DFT results

crystal  symmetry  case  theory  remark  result
Ga2SeTe  -  neutral Ga-on-Se antisite defect (GaSe) in a sheet, 36-atom cell  GGA-PBE  -  height between the outermost atoms 4.978 Å; mean outward shift of the defect site's first shell of neighbours 0.114 Å; largest shift of a host atom 0.164 Å
niobium(IV) selenide (NbSe2)  -  neutral Nb-on-Se antisite defect (NbSe) in a sheet, 36-atom cell  GGA-PBEsol  -  height between the outermost atoms 3.825 Å; mean outward shift of the defect site's first shell of neighbours 0.005 Å; largest shift of a host atom 0.262 Å
gallium monotelluride (GaTe)  -  neutral Ga-on-Te antisite defect (GaTe) in a sheet, 36-atom cell  GGA-PBEsol  -  height between the outermost atoms 5.037 Å; mean outward shift of the defect site's first shell of neighbours 0.057 Å; largest shift of a host atom 0.087 Å
Bi2Sb2Se3Te3  -  neutral Te-on-Se antisite defect (TeSe) (next to 1 Bi and 2 Sb) in a sheet, 20-atom cell  GGA-PBE  -  height between the outermost atoms 7.536 Å; mean outward shift of the defect site's first shell of neighbours 0.036 Å; largest shift of a host atom 0.059 Å
SSeW  -  neutral S vacancy (VS) in a sheet, 36-atom cell  r²SCAN  -  height between the outermost atoms 3.344 Å; mean outward shift of the defect site's first shell of neighbours -0.030 Å; largest shift of a host atom 0.097 Å
CuH2O5S  P-1  2D sheet, 1 layer  PBE+D3(BJ)  -  height between the outermost atoms 5.549 Å; lattice constant a 4.692 Å; lattice constant b 7.179 Å
titanium(II) hydride (TiH2)  -  (101) slab, about 8 Å thick, with O for the outermost H  GGA-PBE  -  height between the outermost atoms 6.818 Å; distance from a replaced site to the nearest atom of the rest of the film 1.978 Å
GeSb2Se2Te2  -  neutral Ge-on-Sb antisite defect (GeSb) (next to 6 Te) in a sheet, 28-atom cell  GGA-PBE  -  height between the outermost atoms 10.79 Å; mean outward shift of the defect site's first shell of neighbours -0.064 Å; largest shift of a host atom 0.258 Å
Bi3SbSe6  -  neutral Bi-on-Se antisite defect (BiSe) (site 6 of 6) in a sheet, 20-atom cell  LDA  -  height between the outermost atoms 7.330 Å; mean outward shift of the defect site's first shell of neighbours -0.039 Å; largest shift of a host atom 0.107 Å
brucite-type FeH2O2  -  2D sheet, 3 layers  r2SCAN+rVV10  -  height between the outermost atoms 12.93 Å; mean spacing of the layers 4.473 Å
hafnium(IV) selenide (HfSe2)  -  P dopant on a Se site (PSe) in a sheet, 5.56% P  GGA-PBEsol  -  height between the outermost atoms 3.393 Å; mean distance from the doped site to its 3 nearest neighbours 2.487 Å; change in area per atom 1.587 %
Bi2InS2SbTe4  -  neutral Bi-on-S antisite defect (BiS) (next to 3 Bi, 2 In and 1 Sb) in a sheet, 20-atom cell  r²SCAN  -  height between the outermost atoms 7.290 Å; mean outward shift of the defect site's first shell of neighbours 0.128 Å; largest shift of a host atom 0.377 Å
Bi2MnTe4  -  neutral Te-on-Bi antisite defect (TeBi) in a sheet, 28-atom cell  GGA-PBEsol  -  height between the outermost atoms 11.20 Å; mean outward shift of the defect site's first shell of neighbours 0.148 Å; largest shift of a host atom 1.094 Å
HfSeTe  -  Cl dopant on a Te site (ClTe) in a sheet, 8.33% Cl  GGA-PBE  -  height between the outermost atoms 3.418 Å; mean distance from the doped site to its 3 nearest neighbours 2.707 Å; change in area per atom -0.803 %
BiFSrTe2  -  neutral Te-on-Bi antisite defect (TeBi) in a sheet, 20-atom cell  GGA-PBEsol  doubtful: the k-mesh, or the interpolation on it, may be too coarse  height between the outermost atoms 12.25 Å; mean outward shift of the defect site's first shell of neighbours -0.011 Å; largest shift of a host atom 0.060 Å
SeTeW  -  neutral W vacancy (VW) in a sheet, 36-atom cell  GGA-PBEsol  -  height between the outermost atoms 3.532 Å; mean outward shift of the defect site's first shell of neighbours -0.055 Å; largest shift of a host atom 0.088 Å
tungsten(IV) sulfide (WS2)  -  neutral W-on-S antisite defect (WS) in a sheet, 36-atom cell  GGA-PBE  -  height between the outermost atoms 3.502 Å; mean outward shift of the defect site's first shell of neighbours 0.019 Å; largest shift of a host atom 0.098 Å
S4VW  -  neutral S vacancy (Vac_{S}) (next to 2 V and 1 W) in a sheet, 36-atom cell  GGA-PBEsol  -  height between the outermost atoms 3.117 Å; mean outward shift of the defect site's first shell of neighbours 0.184 Å; largest shift of a host atom 0.474 Å
HfS2Se2Sn  -  Cl dopant on a S site (ClS) in a sheet, 8.33% Cl  r²SCAN  -  height between the outermost atoms 3.190 Å; mean distance from the doped site to its 3 nearest neighbours 2.810 Å; change in area per atom 0.747 %
CuAl2S4  -  neutral Al vacancy (4-fold site) in a sheet, 28-atom cell  GGA-PBEsol  -  height between the outermost atoms 8.793 Å; mean outward shift of the defect site's first shell of neighbours -0.162 Å; largest shift of a host atom 0.313 Å
Sb2S3  -  I substituting for S (6-fold site) in a sheet, under -0.5% of biaxial strain in its plane, 3.7% I  GGA-PBEsol  -  height between the outermost atoms 6.719 Å; mean distance from the doped site to its 6 nearest neighbours 3.121 Å; change in area per atom 0.000 %
Br2Ca2CuO2  -  neutral Ca vacancy (VCa) in a sheet, 28-atom cell  GGA-PBEsol  -  height between the outermost atoms 5.770 Å; mean outward shift of the defect site's first shell of neighbours 0.191 Å; largest shift of a host atom 0.222 Å
dibismuth triselenide (Bi2Se3)  -  neutral Bi vacancy (VBi) in a sheet, 35-atom cell  GGA-PBE  -  height between the outermost atoms 7.048 Å; mean outward shift of the defect site's first shell of neighbours 0.070 Å; largest shift of a host atom 0.139 Å
Sb4Se3Te3  -  Bi dopant on a Te site (BiTe) (site 2 of 3) in a sheet, 16.7% Bi  GGA-PBE  -  height between the outermost atoms 7.363 Å; mean distance from the doped site to its 3 nearest neighbours 3.019 Å; change in area per atom -0.098 %
VOCl  -  S substituting for Cl in a sheet, 25% S  GGA-PBEsol  -  height between the outermost atoms 5.114 Å; mean distance from the doped site to its 2 nearest neighbours 2.201 Å; change in area per atom -2.782 %
Mo3SSe3Te2  -  neutral Mo vacancy (VMo) (next to 2 S, 2 Se and 2 Te) in a sheet, 27-atom cell  GGA-PBEsol  -  height between the outermost atoms 3.772 Å; mean outward shift of the defect site's first shell of neighbours -0.136 Å; largest shift of a host atom 0.519 Å
ZrSn2S6  -  neutral Sn vacancy in a sheet, 27-atom cell  r²SCAN  -  height between the outermost atoms 3.249 Å; mean outward shift of the defect site's first shell of neighbours -0.336 Å; largest shift of a host atom 2.044 Å
Ge2SSe  -  neutral S vacancy (VS) in a sheet, 32-atom cell  GGA-PBEsol  -  height between the outermost atoms 2.523 Å; mean outward shift of the defect site's first shell of neighbours -0.347 Å; largest shift of a host atom 0.468 Å
MoS6W2  -  neutral W-on-S antisite defect (WS) (next to 3 W) in a sheet, 27-atom cell  LDA  -  height between the outermost atoms 3.420 Å; mean outward shift of the defect site's first shell of neighbours 0.035 Å; largest shift of a host atom 0.134 Å
GeS4Sn  -  neutral Ge vacancy (VGe) in a sheet, 24-atom cell  GGA-PBE  -  height between the outermost atoms 3.947 Å; mean outward shift of the defect site's first shell of neighbours -0.152 Å; largest shift of a host atom 0.915 Å
SnBiSbTe4  -  neutral Te vacancy (next to 3 Sb and 3 Sn) in a sheet, 28-atom cell  GGA-PBE  -  height between the outermost atoms 11.14 Å; mean outward shift of the defect site's first shell of neighbours -0.109 Å; largest shift of a host atom 0.281 Å
vanadium(IV) sulfide (VS2)  -  neutral vanadium vacancy (Vac_{V}) in a sheet, 36-atom cell  GGA-PBEsol  -  height between the outermost atoms 2.956 Å; mean outward shift of the defect site's first shell of neighbours -0.024 Å; largest shift of a host atom 0.088 Å